- InGaAs₂, PKA on the Ga sublattice, ZB with CuAu ordering, 4 As nearest neighbours, 144-atom cell, 0 K, PKA direction [-0.41 -1 -0.02], 41° off the nearest-neighbour bond, straight-line miss distance 1.3 Å at the As atom 4.7 Å ahead, single run at 24.8 eV: r2SCAN molecular dynamics number of surviving As vacancies 0.00, number of surviving Ga vacancies 1, number of surviving In vacancies 0.00, number of displaced atoms remaining (interstitial, off-site or antisite) 1, number of atoms relocated to another lattice site of their own species 0.00, final displacement of the primary knock-on atom 6.2 Å